Calculations on a sheet of Bi2In2Sb2Te9 (space group C2/m) (1 layer) with r2SCAN+D3(BJ) yield an avg. NN distance rNN of 2.974 angstrom, a thickness between the outermost atoms of 7.433 angstrom, a cell parameter a of 4.289 angstrom and a b of 22.31 angstrom.

With r2SCAN+rVV10, we obtain for Mo substituting for W (site 2 of 2) in TaNbW2Se8 (space group P3m1) (1 in 8) a cell parameter a of 3.380 angstrom, a lattice constant c of 26.05 angstrom, a mean dopant-site bond length (CN = 6) of 2.549 angstrom and a change in average atomic volume of 0.049 %.

Calculations on a S dopant on a N site in Mn₇N₂Pd (space group P4/mmm) (1-in-8 replacement) with HSE06 hybrid DFT (remark: doubtful) yield a net μ_spin per cell of 107.7 μ_B.

Calculations on a neutral vacant Co site in Co₂NiRu (space group P4/mmm) (simulation box of 32 atoms) with HSE06 hybrid DFT yield a net μ_spin per cell of 53.46 μ_B and a highest spin magnetic moment among all atomic sites of 2.306 μ_B.

Calculations on Co substituting for Rh in Ir2RhGa4 (space group I4/mmm) (1 in 4) with PET-OMat-S (machine-learned potential) yield a substitution energy of 0.88 eV.

With DFT-LDA, we obtain for InPd₃ (space group Fmmm) a density of states within about 0.4 eV of the Fermi energy of 0.601 states/eV per atom.

With HSE06 hybrid DFT, we obtain for an In dopant on a W site in triclinic copper(II) tungstate (space group P-1) (1-in-4 replacement) (remark: not the ground state) a calculated ε(lowest unoccupied) − ε(highest occupied) of 1.698 eV, a net μ_spin per cell of 3 μ_B and a highest spin magnetic moment among all atomic sites of 1.121 μ_B.

Calculations on an As dopant on a Se site (next to 3 Ba, 2 Ca and 1 Sr) in ordered Ba₀.₅Sr₀.₂₅Ca₀.₂₅Se (space group P2/m) (1-in-24 replacement) with HSE06 hybrid DFT (remark: doubtful: differences from other cells or methods may come from unequal k-meshes, smearings or other settings) yield a highest spin magnetic moment among all atomic sites of 0.607 μ_B.

With GGA-PBEsol, we obtain for Nb substituting for Si in α-cristobalite SiO2 (space group P41212) (6.25% Nb) (remark: doubtful: the cells may differ in a second way, such as a distortion that only some of them made, so their differences needn't come from the stated change) a calculated maximum gap around the Fermi energy of 4.158 eV and a calculated ε(lowest unoccupied) − ε(highest occupied) of 0.699 eV. Experiment gives undoped SiO2 (phase not stated) a band gap of 9.0 eV (300 K).

With rev-vdW-DF2, we obtain for a Cd dopant on a Zn site in Hf₂Rh₄ScZn (space group R-3m) (1-in-4 replacement) a density of states within about 0.4 eV of the Fermi energy of 0.563 states/eV per atom.

With DFT-LDA, we obtain for a Cl dopant on a Br site in Br₂IK (space group R-3m) (1-in-14 replacement) (remark: doubtful: it includes the strain energy of another functional's geometry) a substitution energy of -0.23 eV.

With MS-B86bl, we obtain for S₂Se₃Sn₄ (space group Cm) (remark: doubtful: it includes the strain energy of another functional's geometry) a mixing enthalpy with respect to I4/m Sn₄S₅ and I4/m Sn₄Se₅ of 2.038 meV per atom.

With GGA-PBEsol, we obtain for a free-standing 2D crystal of ordered InTe₀.₂₅Se₀.₅S₀.₂₅ (remark: doubtful) an electron affinity χ of 4.29 eV.

With HISS, we obtain for the (100) surface of La5GaSe4 (space group I4/m) (14.4 Å film) an electron work function of 2.43 eV.

Calculations on a neutral vacant Ge site in tantalum digermanide (TaGe₂) (space group P3₂12) (germanium-rich, 27 atoms/cell) with GGA-PBEsol yield an E_form of 1.60 eV.

With r2SCAN meta-GGA, we obtain for neutral antisite Pt on the Se sublattice (site 3 of 5) in ordered PtS₀.₂₅Se₁.₂₅Te₀.₅ (space group P1) (24-atom host supercell, chemical potentials taken from the elemental phases) (remark: doubtful: it includes the strain energy of another functional's geometry) an E_form of 0.94 eV.

With r2SCAN+D3(BJ)+SOC, we obtain for the (1 0 0) facet of AgAl (space group P4/nmm) (8.6 Å thick film) an electron work function of 4.08 eV.

Calculations on the (1 1 0) facet of InMg₂Rh₃ (space group P4/mmm) (4.4 Å thick film) with GGA-PBEsol yield a density of states within about 0.2 eV of the Fermi energy of 1.411 states/eV per atom.

Calculations on neutral antisite Ti on the Ta sublattice (site 3 of 4) in C₄NbTa₄Ti₃ (space group P3m1) (48-atom host supercell, chemical potentials taken from the elemental phases) with r2SCAN meta-GGA yield an E_form of -0.14 eV.

With HSE06 hybrid DFT, we obtain for the (100) surface of CoNiCu (space group P4/nmm) (3.7 Å film) (remark: doubtful) an electron work function of 4.18 eV.

With r2SCAN+SOC, we obtain for a Hf dopant on a Mo site in Cr3Si-type Mo₃Sn (1-in-24 replacement) a substitution energy of -0.74 eV.

With HSE12, we obtain for a Cr dopant on a Fe site in linzhiite (iron disilicide) (1-in-8 replacement) a density of states within about 0.4 eV of the Fermi energy of 0.101 states/eV per atom.

Calculations on neutral antisite Rh on the Mn sublattice in MnRh₂Ti (space group P4/mmm) (32-atom host supercell, chemical potentials taken from the elemental phases) with GGA-PBEsol yield an E_form of 0.69 eV.

Calculations on the (11-20) surface of La2Au6Al (space group P-3m1) (9.4 Å film) with HSE12 yield an electron work function of 4.08 eV.

With HSE06 hybrid DFT, we obtain for a Sn dopant on a Ga site (site 1 of 2) in AgAuGa₂Se₄ (space group I-4) (1-in-10 replacement) a substitution energy of 1.73 eV.

Calculations on ordered Zn₀.₇₅Cd₀.₂₅S₀.₂₅Te₀.₇₅ (space group R3m) with DFT-LDA (remark: doubtful: it includes the strain energy of another functional's geometry) yield a mixing enthalpy with respect to P-43m Cd₄STe₃ and P-43m Zn₄STe₃ of 9.899 meV per atom.

With HISS, we obtain for the (110) surface of PdNiSb (space group F-43m) (4.1 Å film) a density of states within about 0.2 eV of the Fermi energy of 0.311 states/eV per atom.

Calculations on the (1 0 0) facet of GaSeZr (space group P4/nmm) (9.1 Å thick film) with r2SCAN+rVV10 yield an electron work function of 4.28 eV.

Calculations on the (10-10) surface of ScPd2Sn (space group P63/mmc) (3.9 Å film) with r2SCAN+SOC yield a density of states within about 0.2 eV of the Fermi energy of 0.560 states/eV per atom.

With rev-vdW-DF2, we obtain for neutral antisite Ru on the Mo sublattice in Al₃MoRu₄ (space group I4/mmm) (32-atom host supercell, chemical potentials taken from the elemental phases) (remark: doubtful: it includes the strain energy of another functional's geometry) an E_form of 1.42 eV.

Calculations on Au₃O₆Tl (space group C2/m) with SevenNet-0+D3(BJ) (machine-learned potential) (remark: without LO-TO splitting) yield a top zone-centre optical mode of 571 cm-1.

Calculations on the (1 0 0) facet of AgBS₂ (space group P2₁) (13.0 Å thick film) with HSE06 hybrid DFT yield an electron affinity χ of 4.00 eV.